Relaxed structures from a DFT study of Rh on Al's site in Al2SbAs (P-4m2)

They can include metastable forms and reference structures, such as a clean host or a free molecule. Learned potentials proposed many of the starting structures, and made any amorphous part.

A periodic cell (Al23As12RhSb12, charge +1, net moment 1 μB), relaxed in DD-RSH-CAM:
48
Lattice="-4.1789 -8.3578 -5.9181 4.1789 -8.3578 5.9181 -8.3578 4.1789 5.9181" pbc="T T T"
Sb -4.163 -8.18 -5.771
Rh -4.171 -6.26 -4.1
As -6.35 -6.275 -3.091
Al -6.271 -8.361 -1.667
Al -6.264 -4.198 -1.674
Al -2.08 -12.586 -1.552
Al -2.094 -8.363 -1.636
Al -2.099 -4.19 -1.634
Sb -4.194 -8.349 -0.052
Sb -8.339 -8.352 -0.024
Sb -8.326 -4.203 -0.02
Sb -4.194 -4.204 -0.042
Sb 0.021 -12.704 0.14
Al -8.244 -2.1 1.543
Al -4.193 -10.431 1.555
Al -8.342 -6.284 1.587
Al -4.198 -6.285 1.572
Al 0.002 -6.271 1.59
Al -4.17 -2.109 1.552
Al -0.001 -10.48 1.667
Al 0.027 -2.062 1.661
As -6.27 -10.438 2.945
As -2.123 -10.443 2.946
As -2.097 -6.269 2.926
As -10.354 -2.103 2.857
As -2.096 -2.103 2.935
As 2.099 -10.415 3.006
As -10.401 -6.307 2.993
As -6.277 -6.303 2.978
As -6.219 -2.099 2.967
Al -6.262 -12.481 4.345
Al -6.255 -8.398 4.349
Al -2.098 -8.348 4.288
Al -6.26 -4.197 4.31
Al -2.104 -4.187 4.291
Al -6.263 0 4.315
Al 2.089 -8.308 4.371
Sb -0.03 -8.354 5.917
Sb -4.156 -8.342 5.925
Sb -8.363 -4.223 5.9
Sb -4.176 -4.183 5.913
Sb -0.025 -4.175 5.905
Sb -8.365 0.035 5.902
Al -4.209 -6.254 7.517
Al -0.14 -6.255 7.482
Al -4.176 -2.086 7.49
As -2.161 -6.236 8.928
As -6.259 -2.089 8.873

A periodic cell (Al23As12RhSb12, charge -4), relaxed in DD-RSH-CAM:
48
Lattice="-4.1789 -8.3578 -5.9181 4.1789 -8.3578 5.9181 -8.3578 4.1789 5.9181" pbc="T T T"
Rh -4.164 -6.838 -3.824
As -6.393 -5.993 -3.006
As -2.079 -10.498 -2.92
Al -2.725 -8.153 -2.211
Al -5.561 -8.119 -2.228
Al -1.966 -12.576 -1.484
Al -6.364 -4.095 -1.532
Al -2.028 -4.11 -1.544
Sb -0.259 -8.52 -0.138
Sb -8.055 -8.343 -0.123
Sb -4.185 -12.514 0.001
Sb -4.162 -8.349 0.048
Sb -4.188 -4.177 -0.001
Sb -8.418 -4.138 0.121
Sb -0.023 -0.086 0.096
Sb -0.016 -13.003 0.307
Al -0.019 -10.602 1.502
Al 0.009 -6.489 1.543
Al 0.074 -2.244 1.546
Al -4.207 -10.434 1.629
Al -8.373 -6.354 1.579
Al -4.219 -6.269 1.623
Al -4.133 -2.09 1.598
Al -8.301 -2.032 1.686
As -2.018 -2.089 2.907
As -10.337 -1.827 2.934
As -6.3 -10.465 3.004
As -2.096 -10.396 2.982
As 2.036 -10.422 2.975
As -6.296 -6.299 3.027
As 2.077 -6.28 2.98
As -2.084 -6.219 2.952
As -6.182 -2.108 3.012
Al -2.093 -8.295 4.319
Al -2.093 -4.116 4.323
Al -6.335 -12.559 4.398
Al 2.139 -8.358 4.356
Al -6.361 -4.208 4.417
Al -6.131 -0.026 4.418
Al -6.414 -8.409 4.457
Sb -4.18 -8.346 5.918
Sb 0.005 -8.321 5.942
Sb -8.284 -0.167 5.936
Sb -4.192 -4.158 5.952
Al -4.2 -1.985 7.487
Al -4.218 -6.268 7.551
Al -0.065 -6.224 7.56
As -2.14 -6.295 8.927

A periodic cell (Al23As12RhSb12, charge -3, net moment 1 μB), relaxed in DD-RSH-CAM with forces of up to 0.11 eV/Å left:
48
Lattice="-4.1789 -8.3578 -5.9181 4.1789 -8.3578 5.9181 -8.3578 4.1789 5.9181" pbc="T T T"
Sb -4.197 -8.361 -5.753
Rh -4.168 -6.703 -3.722
As -6.49 -6.099 -3.009
As -2.092 -10.49 -2.94
Al -5.633 -8.155 -2.113
Al -2.647 -8.189 -2.073
Al -2.036 -4.157 -1.606
Al -6.321 -4.137 -1.588
Al -1.981 -12.564 -1.488
Sb -0.248 -8.49 -0.137
Sb -8.073 -8.357 -0.115
Sb -4.196 -12.512 -0.004
Sb -4.17 -4.196 -0.027
Sb -4.173 -8.355 0.093
Sb -8.373 -4.17 0.064
Sb -0.016 -12.94 0.289
Al -0.014 -10.559 1.503
Al 0.004 -6.456 1.54
Al 0.069 -2.235 1.518
Al -4.221 -10.46 1.649
Al -8.366 -6.352 1.573
Al -4.22 -6.253 1.637
Al -8.208 -2.06 1.61
Al -4.114 -2.095 1.574
As -2.005 -2.087 2.896
As -10.219 -1.945 2.922
As -6.315 -10.455 3.011
As -2.095 -10.414 2.964
As 2.039 -10.418 2.984
As -6.3 -6.292 3.026
As 2.07 -6.274 2.981
As -2.084 -6.218 2.95
As -6.15 -2.111 2.997
Al -2.104 -8.31 4.301
Al -2.103 -4.115 4.324
Al -6.343 -12.526 4.421
Al 2.148 -8.341 4.383
Al -6.357 -4.201 4.405
Al -6.131 -0.025 4.4
Al -6.403 -8.397 4.452
Sb -4.178 -8.338 5.914
Sb -0.015 -8.334 5.922
Sb -4.202 -4.157 5.95
Sb -8.296 -0.154 5.896
Al -4.229 -6.261 7.549
Al -0.153 -6.236 7.519
Al -4.21 -1.995 7.491
As -2.175 -6.271 8.951

A periodic cell (Al23As12RhSb12, net moment 2 μB), relaxed in DD-RSH-CAM:
48
Lattice="-4.1789 -8.3578 -5.9181 4.1789 -8.3578 5.9181 -8.3578 4.1789 5.9181" pbc="T T T"
As -6.289 -6.264 -2.977
As -2.072 -10.436 -2.935
Al -2.097 -12.562 -1.613
Al -6.282 -8.334 -1.609
Al -2.082 -8.335 -1.596
Al -6.289 -4.202 -1.603
Al -2.087 -4.194 -1.589
Sb -8.36 -8.355 0.005
Sb -4.184 -8.35 -0.015
Sb 0.005 -8.423 0.01
Sb -8.363 -4.168 0.015
Sb -4.19 -4.18 -0.007
Sb 0.003 -4.115 0.014
Al 0.002 -10.547 1.63
Al -4.168 -10.446 1.563
Al -8.362 -6.265 1.591
Al -4.184 -6.269 1.584
Al -0.004 -6.269 1.576
Al -8.348 -2.085 1.613
Al -4.173 -2.091 1.583
Al 0.01 -1.992 1.633
Rh 0.003 -14.624 1.664
As -6.257 -10.45 2.924
As -2.088 -6.271 2.944
As -2.099 -10.464 2.96
As 2.099 -10.461 2.975
As -6.274 -6.277 2.958
As -10.428 -2.084 2.956
As -6.251 -2.088 2.965
As -2.091 -2.075 2.962
Al -6.253 -12.514 4.304
Al -6.245 -8.383 4.299
Al -2.087 -8.361 4.306
Al 2.071 -8.347 4.312
Al -6.266 -4.185 4.313
Al -2.084 -4.178 4.303
Al -6.267 0.007 4.32
Sb -8.355 -12.387 5.911
Sb -8.346 -8.51 5.906
Sb -4.17 -8.366 5.917
Sb -0.008 -8.35 5.92
Sb -4.174 -4.181 5.908
Sb 0 -4.191 5.909
Al -4.192 -6.269 7.5
Al -0.022 -6.265 7.526
Al -4.182 -2.092 7.496
As -2.118 -6.261 8.881
As -6.276 -2.099 8.854

A periodic cell (Al23As12RhSb12, charge -2), relaxed in DD-RSH-CAM with forces of up to 0.13 eV/Å left:
48
Lattice="-4.1789 -8.3578 -5.9181 4.1789 -8.3578 5.9181 -8.3578 4.1789 5.9181" pbc="T T T"
As -6.297 -6.281 -2.99
As -2.083 -10.396 -2.927
Al -2.02 -12.544 -1.621
Al -6.285 -8.283 -1.597
Al -2.045 -8.27 -1.613
Al -6.305 -4.26 -1.605
Al -2.051 -4.242 -1.598
Sb -0.028 -16.436 0.013
Sb -4.125 -12.571 -0.009
Sb 0.014 -8.442 0.041
Sb -8.355 -8.345 0.047
Sb -4.156 -8.338 -0.016
Sb -4.171 -4.179 -0.019
Sb -8.377 -4.144 0.024
Sb 0.012 -4.095 0.057
Al 0.008 -10.643 1.562
Al -4.15 -10.454 1.555
Al -4.166 -6.255 1.588
Al 0.015 -6.272 1.568
Al -8.365 -6.232 1.616
Al -4.129 -2.09 1.591
Al 0.028 -1.901 1.582
Rh 0.019 -14.622 1.739
Al -8.33 -2.082 1.66
As -6.235 -10.454 2.93
As 2.079 -6.292 2.948
As -10.4 -2.07 2.936
As -2.075 -10.495 2.954
As 2.072 -10.503 2.968
As -2.069 -6.273 2.959
As -6.249 -6.249 2.964
As -6.202 -2.077 2.975
As -2.05 -2.053 2.978
Al -6.313 -12.52 4.34
Al -6.284 -8.37 4.307
Al -2.071 -8.388 4.314
Al 2.119 -8.386 4.308
Al -6.256 -4.169 4.336
Al -2.046 -4.166 4.319
Al -6.263 0.014 4.35
Sb -8.332 -8.649 5.912
Sb -4.173 -8.386 5.906
Sb 0.02 -8.347 5.917
Sb -4.149 -4.185 5.926
Al -4.206 -6.296 7.514
Al -4.179 -2.089 7.528
Al -0.016 -6.279 7.57
As -2.135 -6.27 8.889

A periodic cell (Al23As12RhSb12, charge -2, net moment 2 μB), relaxed in DD-RSH-CAM:
48
Lattice="-4.1789 -8.3578 -5.9181 4.1789 -8.3578 5.9181 -8.3578 4.1789 5.9181" pbc="T T T"
Rh -4.162 -6.265 -4.026
As -6.403 -6.27 -3.016
Al -2.006 -12.525 -1.562
Al -6.294 -8.302 -1.644
Al -2.034 -8.3 -1.631
Al -6.312 -4.236 -1.648
Al -2.04 -4.239 -1.632
Sb -4.171 -8.34 -0.054
Sb -4.174 -4.193 -0.064
Sb -8.337 -8.365 0.031
Sb -8.354 -4.155 0.008
Sb 0.017 -4.152 0.029
Sb 0 -16.537 0.101
Sb 0.009 -12.717 0.093
Al 0.005 -10.537 1.553
Al -4.188 -10.436 1.556
Al -4.171 -6.261 1.56
Al 0.026 -6.269 1.592
Al -8.343 -6.248 1.6
Al -8.253 -2.086 1.618
Al -4.115 -2.102 1.551
Al 0.051 -2.003 1.556
As -2.099 -10.464 2.933
As -2.081 -6.265 2.948
As -10.287 -2.091 2.924
As -2.047 -2.074 2.94
As 2.066 -10.469 2.977
As -6.254 -10.446 2.967
As -10.419 -6.251 2.98
As -6.24 -6.272 2.966
As 2.09 -6.278 2.99
As -6.162 -2.09 2.962
Al -2.082 -8.375 4.3
Al -6.247 -4.178 4.328
Al -2.066 -4.16 4.307
Al -6.251 0.001 4.34
Al -6.33 -12.53 4.377
Al -6.324 -8.361 4.366
Al 2.163 -8.381 4.363
Sb -4.168 -8.368 5.906
Sb 0.01 -8.349 5.899
Sb -8.336 -4.21 5.943
Sb -4.153 -4.178 5.93
Sb 0.018 -4.193 5.906
Al -4.222 -6.285 7.519
Al -0.096 -6.273 7.528
Al -4.182 -2.091 7.543
As -2.16 -6.264 8.9

A periodic cell (Al23As12RhSb12, charge -1, net moment 3 μB), relaxed in DD-RSH-CAM:
48
Lattice="-4.1789 -8.3578 -5.9181 4.1789 -8.3578 5.9181 -8.3578 4.1789 5.9181" pbc="T T T"
As -6.294 -6.264 -2.963
As -2.086 -10.432 -2.945
Al -2.059 -12.526 -1.587
Al -6.285 -8.33 -1.612
Al -2.068 -8.332 -1.599
Al -6.298 -4.2 -1.609
Al -2.071 -4.207 -1.6
Sb 0.004 -16.663 0.025
Sb 0.004 -12.588 0.022
Sb -8.354 -8.363 0.02
Sb -4.181 -8.354 -0.012
Sb 0.009 -8.375 0.022
Sb -8.368 -4.16 0.015
Sb -4.184 -4.175 -0.021
Sb 0.005 -4.163 0.023
Al 0 -10.489 1.59
Al -4.187 -10.445 1.583
Al -8.364 -6.257 1.598
Al -4.18 -6.261 1.577
Al 0.012 -6.269 1.599
Al -8.357 -2.086 1.628
Al -4.166 -2.09 1.581
Al 0.013 -2.047 1.59
Rh -0.002 -14.623 1.658
As -2.098 -10.453 2.957
As 2.083 -10.466 2.97
As -6.267 -10.448 2.965
As -6.262 -6.268 2.955
As -2.089 -6.268 2.955
As 2.088 -6.275 2.982
As -10.427 -2.092 2.967
As -6.243 -2.088 2.963
As -2.083 -2.081 2.959
Al -6.291 -12.542 4.334
Al -6.29 -8.355 4.331
Al -2.09 -8.363 4.317
Al 2.117 -8.376 4.336
Al -6.268 -4.179 4.322
Al -2.084 -4.172 4.316
Al -6.266 0.001 4.331
Sb -4.18 -8.367 5.919
Sb 0.005 -8.349 5.915
Sb -4.175 -4.178 5.923
Sb 0.008 -4.188 5.916
Al -4.198 -6.276 7.514
Al -0.013 -6.269 7.533
Al -4.187 -2.092 7.53
As -2.111 -6.272 8.879
